First-principles data

monoclinic tetraboron carbide in Cm, #8, nitrogen interstitial by G0W0 from r2SCAN + r2SCAN relaxation energies (remark: a lower state may be missing; the host's gap may be too narrow; not converged with the cell's size; not checked against measurements) → (0/-) level relative to the valence band maximum 1.32 eV
single Al atom on freestanding 1H-phase MoTe<sub>2</sub> monolayer with two Te vacancies on opposite faces at nearest sites, at the transition state for passing through by r2SCAN+rVV10 → distance from the sheet's mid-plane 0.56 Å, Q<sub>B</sub>(Al) 1.22 e, local magnetic moment on the Al atom from Hirshfeld partitioning 0.02 μ_B, total magnetization 1 μ_B, minimum Al–Mo separation 2.45 Å, deformation energy of the sheet 2.59 eV
the aqueous reaction HCl + In(OH)2(OIn(OH)2(H2O))(H2O) → InCl(OH)2(H2O) + In(OH)3(H2O), undissociated molecules at 1 mol/L in pure water, no explicit solvent by DLPNO-CCSD(T)/CBS//B3LYP-D4 plus ωB97M-V/SMD solvation (remark: checked against only a few measurements) → reaction free energy at 25 °C -59.2 kJ/mol
Si dangling bond (backed by two Ge and one Si) with Al in place of the Si near the interface of HfO2/SiO2 on Si0.75Ge0.25(001) strained to Si, 0.6 Å into the Si0.75Ge0.25 from interface 4, the lower (001) face of Si0.75Ge0.25 against SiO2 by HSE06 (remark: one site in one model) → net spin magnetic moment in charge state -1 1 μ_B, nearest-neighbour distance of the Al atom (Al–Ge), q = -1 2.432 Å, atomic charge of Al in the intrinsic atomic orbital basis, charge state -1 -0.06 e, Hirshfeld spin population of the most spin-polarized atom, Al, charge state -1 0.45 μ_B
InGaZnO<sub>4</sub> (amorphous), O atom (bonded to 1 In, 2 Ga and 1 Zn; 2.65 Å from the defect) at an O vacancy holding two H (charge +2; as one H on metal and a hydroxyl; the missing O was bonded to 3 In and 1 Zn; nearest metals Zn at 1.7 Å, In at 2.2 Å, In at 2.3 Å, In at 2.5 Å and Zn at 3.0 Å) by LAK on r2SCAN geometries (remark: such values missed their lab check; a learned potential made the glass) → nuclear quadrupole coupling constant C_Q of ¹⁷O 1.27 MHz
amorphous indium-gallium oxide (1:5 In:Ga), O atom (bonded to 3 Ga; 3.26 Å from the defect) at an O vacancy (charge 0; the missing O was bonded to 1 In and 2 Ga; nearest metals In at 1.5 Å, Ga at 1.8 Å, Ga at 2.5 Å, Ga at 3.4 Å and Ga at 3.7 Å) by HSE06 on r2SCAN geometries (remark: such values missed their lab check; a learned potential made the glass) → nuclear quadrupole coupling constant C_Q of ¹⁷O 5.16 MHz
N<sub>2</sub>⁺ formation from gas-phase N<sub>2</sub>O (e⁻ + N<sub>2</sub>O → N<sub>2</sub>⁺ + O + 2e⁻), parent molecule: nitrous oxide by CCSD(T)//ωB97X-D3(BJ) → thermochemical threshold at 0 K 17.12 eV
(001)-oriented anatase TiO<sub>2</sub> after surface hydroxylation (4.7 × 10¹⁴ terminal OH groups/cm²), N atom (in C11H24HfN3; bonded to 2 C and Hf; N-C 1.45 Å, N-Hf 2.08 Å) of reacted HfCp(NMe2)3 (turned into C11H24HfN3 (with H from the slab, on O)), coverage 0.78 per nm² by PBEsol ΔSCF on r2SCAN+rVV10 geometries (remark: its lab check passed, but had no case like this; the real surface's full reconstruction is left out; other products may be lower) → N 1s BE (vs. E<sub>vac</sub> of the adsorbate-free surface, one-point calibration to experiment) 402.72 eV
α-quartz silicon(IV) oxide in P3<sub>2</sub>21, #154, chromium at the silicon position, charge -1, spin 3/2, about C2 symmetry, nucleus: O with 2 Si at 1.61 to 1.62 Å, 3.76 Å from the atom with the most spin, mean of 2 alike by DD-PBE0 on HSE06 geometries → ¹⁷O isotropic hyperfine coupling constant -0.26 MHz, b(¹⁷O) in A∥ = a + 2b -0.20 MHz, ¹⁷O NQCC -5.48 MHz, spin-up minus spin-down electron count in the atom's Voronoi cell 0.000 electrons
the transition state of the gas-phase oxidative addition RhCl(CO) + SiH4 → RhH(SiH3)Cl(CO), triplet path by ωB97X-D3(BJ) → Si···H separation in the bond undergoing cleavage 3.57 Å, Si–H Mayer BO (bond being broken) 0.00, Rh-Si distance (forming bond) 2.32 Å, Mayer bond order of the developing rhodium–silicon bond 0.96, Rh-H distance (forming bond) 1.67 Å, Mayer bond order of the developing rhodium–hydrogen bond 0.82
cubic carbon in Fd-3m, #227, under a constant hydrostatic pressure of 4 GPa, in tension along [111], other stresses relaxed, stress and strain counted from the hydrostatic state by r2SCAN → frequency of the softest non-translational phonon mode in a small supercell under 12.5% tensile strain (negative values denote imaginary modes) 13.78 THz
Sc/Nb co-doped tetragonal ZrO<sub>2</sub> (P42/nmc) with 6.25% Sc and 6.25% Nb on the cation sites, stress-free, one quasi-random Zr28Sc2Nb2O64 cell by r2SCAN+rVV10 → average volume per cation 33.45 Å3
pristine ruthenium (0001) substrate, surface Ru atom (bonded to 9 Ru, and to Si of the adsorbate; 0.1 Å above the adsorbate-free surface's top heavy atom; one of 2 alike) beside the adsorbed product of the step SiMe3* → SiMe2* + Me* (earlier: SiMe3(NMe2) dissociates at its bond to NMe2), coverage 0.99 per nm² by r2SCAN on r2SCAN+rVV10 geometries (remark: the product may have lower forms) → ground-state QTAIM charge of Ru -0.26 e, QTAIM charge of Ru in the presence of the core hole, including the hole's charge -0.52 e
Ir(111), with a quarter layer of O in fcc hollows (2×2), surface O atom (bonded to H and 2 Ir; 0.4 Å above the adsorbate-free surface's top heavy atom) beside the adsorbed product of the step Ru(EtCp)2 → C14H17Ru* + H* (Ru(EtCp)2 dissociates at a C-H bond of an ethyl's CH3), coverage 0.98 per nm² by PBEsol ΔSCF on r2SCAN+rVV10 geometries (remark: its lab check passed, but had no case like this; the product may have lower forms) → oxygen 1s electron binding energy below the Fermi level after calibration against a single experimental peak 530.79 eV
pair of neutral C and Bi atoms in vacuum, lowest electronic state found, relative to the separate atoms by scalar-relativistic ωB97M-V (remark: not checked against measurements) → interatomic potential energy U(r) at r = 0.2 Å 7899.6 eV, interatomic potential energy U(r) at r = 0.25 Å 4935.2 eV, interatomic potential energy U(r) at r = 0.3 Å 3237.1 eV, interatomic potential energy U(r) at r = 0.35 Å 2196.4 eV, interatomic potential energy U(r) at r = 0.4 Å 1546.0 eV, interatomic potential energy U(r) at r = 0.45 Å 1121.8 eV
I atom loss from gaseous RuI<sub>4</sub> to form RuI<sub>3</sub> by B2GP-PLYP-D3(BJ)//ωB97X-D3(BJ) (remark: not checked against measurements; includes a large, rough spin-orbit shift) → BDE at 0 K 2.40 eV
CH<sub>3</sub>N(ads) → CH<sub>2</sub>N(ads) + H(ads) on Al-terminated Al<sub>3</sub>Ti(110) by harmonic transition-state theory on RPBE//rev-vdW-DF2 → log10(k<sub>f</sub>/s⁻¹) at 200 °C 0.8, log10(k<sub>f</sub>/s⁻¹) at 300 °C 2.9, log10(k<sub>f</sub>/s⁻¹) at 400 °C 4.4, log10 of the site-normalized backward rate constant in s⁻¹ at unit coverages, 300 °C 8.4
Si<sub>22</sub>C<sub>22</sub>O<sub>33</sub>H<sub>66</sub> model of organosilicate glass (SiCOH) with a methyl-to-silicon ratio of 1, reaction Si-CH3 + HF → Si-F + CH4 of one molecule with one Si-CH3 bond, at one 1.84 Å bond picked as typical, with the attacked Si bonded to 3 O and 1 C, and the leaving C to 3 H and 1 Si at angles of 110°, 111° and 112° to the bond by PBE0-D3(BJ) on r2SCAN+rVV10 geometries (remark: the same calculation in r2SCAN+rVV10 missed its lab check on reaction energies; the glass is a bond-switching model) → ΔE<sub>r</sub> (free gas + empty glass → reacted glass + free gaseous byproduct, < 0 if favorable) -1.46 eV
N at the coincidence-site-lattice interface Ru(0001)/β-Si<sub>3</sub>N<sub>4</sub>(0001), one solute atom per 1.58 nm², matched at 25:3 surface cells, rotated by 30°, Si3N4 strained by 2.6% and 2.6% by PBEsol (remark: the same calculation in r2SCAN missed its lab check; an idealized interface, with no sites tried inside the Si3N4; includes a transfer of charge that parted faces wouldn't have) → Rice-Wang strengthening energy per solute atom (positive = strengthening, negative = embrittling), solute remaining on the Si<sub>3</sub>N<sub>4</sub> surface 1.65 eV
4-layer WSe<sub>2</sub> with AbA CaC AbA BaB stacking, sites lettered from the bottom, anions in capitals by r2SCAN+rVV10 (remark: not checked against measurements) → E<sub>v</sub>(Γ) vs. top-surface vacuum level -5.103 eV, proportion of the valence-band-edge state localised in layer 1 from the bottom 8 %, proportion of the valence-band-edge state localised in layer 2 from the bottom 34 %, proportion of the valence-band-edge state localised in layer 3 from the bottom 44 %, proportion of the valence-band-edge state localised in layer 4 from the bottom 13 %, energy of the conduction band bottom at 0.53 of the Γ-to-K line with the top-side vacuum level set to zero -3.820 eV
gas-phase ion-pair formation e⁻ + AlH(NEtMe2) → AlH⁻ + NEtMe2⁺ + e⁻ by CCSD(T)//ωB97X-D3(BJ) (remark: not checked against measurements) → thermochemical threshold at 0 K 8.25 eV
diamond-cubic germanium, carbon interstitial, net spin 0 μB at charge 0 and 1 μB at charge -1 by DD-r2SCAN (remark: the spin is unsure; a lower electronic state was found; one vibration describes it poorly; such values missed their lab check) → Huang–Rhys factor in charge state 0, starting from the geometry of charge state -1 49, effective vibrational energy ħΩ of the charge 0 state along the 0/-1 configuration coordinate 14 meV, Huang–Rhys factor in charge state -1, starting from the geometry of charge state 0 11, effective vibrational energy ħΩ of the charge -1 state along the 0/-1 configuration coordinate 21 meV
H⁻ production by DEA to gas-phase InH(NH<sub>2</sub>) with In(NH<sub>2</sub>) as the neutral fragment by PBE0-D3(BJ)//ωB97X-D3(BJ) (remark: not checked against measurements) → thermochemical threshold at 0 K 0.47 eV
dissociative electron attachment to gas-phase InF(OH) yielding In(OH)⁻ + F by ωB97M-V//ωB97X-D3(BJ) (remark: not checked against measurements) → thermochemical threshold at 0 K 2.81 eV
pair of neutral V and Sb atoms in vacuum, lowest electronic state found, head-on collision, by centre-of-mass energy by scalar-relativistic PBE0 (remark: not checked against measurements) → minimum approach distance at an energy of 1000 eV 0.610 Å, minimum approach distance at an energy of 3000 eV 0.4277 Å
a-InGaZnO (In:Ga:Zn = 1:2:1), O atom (neighbours Ga at 1.84 Å (which has 4 O), Ga at 1.86 Å (4 O), Zn at 1.89 Å (4 O); 2.48 Å from the defect) at an O vacancy (charge +2; the missing O was bonded to 3 Ga; nearest metals Ga at 2.5 Å, Ga at 2.7 Å, Ga at 3.3 Å, Zn at 3.3 Å and Zn at 3.4 Å), 1 eV broadening, energy scale calibrated to ZnO's measured peak by r2SCAN with a full core hole (remark: such values missed their lab check; a learned potential made the glass; includes a lasting rearrangement of the glass) → oxygen K-edge XAS onset (0.25 Mb cross-section threshold) 532.93 eV, spectral centroid E<sub>c</sub> of the oxygen K-edge absorption in the range 528 to 548 eV 538.86 eV, O K-edge NEXAFS peak position (1st of 2) 535.4 eV, O K-edge XAS peak position (peak 2 of 2) 538.3 eV
gaseous SnHMe, name: hydrido(methyl)tin by ωB97X-D3(BJ) → distance from the tin centre to a ligand hydrogen atom 1.770 Å, Sn–C distance 2.175 Å, ∠C–Sn–H 93 deg
AlN (wurtzite), Sc content 8.33% of cation sites, (0001) film at -2% biaxial strain, one quasi-random Al44Sc4N48 cell by r2SCAN+rVV10 (remark: not checked against measurements) → a-axis lattice constant 3.079 Å, c-axis lattice parameter 5.055 Å
AlN (wurtzite), Ga content 66.7% of cation sites, stress-free, one quasi-random Ga32Al16N48 cell, lowest unconstrained path found for polarization reversal in 48 formula units by LDA (remark: not checked against measurements) → polarisation switching barrier 113.6 meV per formula unit
interstitial O in amorphous In-Ga oxide (In:Ga = 1:2), at a site where it rests at charge 0 as a peroxide ion, with O bonded to Ga at 1.90 Å, Ga at 1.97 Å, and O bonded to In at 2.15 Å, In at 2.26 Å, Fermi level at the conduction band minimum, against ½O2 by r2SCAN (remark: a learned potential made the glass; not checked against measurements, and a related check on crystals missed; a single hole may be bound too weakly; one site in one model) → charged-state formation energy (q = -1) -0.09 eV
TiN(111), with a full layer of NH in the places of the next N, reaction N-H* + TiCl4 → N-TiCl3* + HCl (first ligand exchange), 0.93 nm² cell by RPBE//r2SCAN+rVV10 (remark: r2SCAN+rVV10 missed its lab check on barriers; a higher saddle may lie on the way; a lower path may exist) → activation barrier relative to the adsorbed state 1.78 eV, apparent barrier referenced to separated reactants 1.51 eV, reverse barrier from the adsorbed products 0.99 eV, E<sub>a</sub>,overall incl. desorption (largest energy increase from any state to a later one) 1.78 eV
Pd atom adsorbed on the surface of a freestanding 1T-PtSe<sub>2</sub> monolayer by r2SCAN+rVV10 (remark: not checked against measurements) → binding energy of the free neutral atom to the sheet (positive if bound) 2.70 eV